Simulation summary

The reaction Si-H* + ZrCl4 → Si-ZrCl3* + HCl (ligand exchange on a hydrogen-ended surface) on Si(100)-(2×1), with one H on each dimer atom (1.18 nm² cell) was studied in r2SCAN+rVV10, where its Zr-Si bond length of the newly formed bond in the product equals 2.68 Å.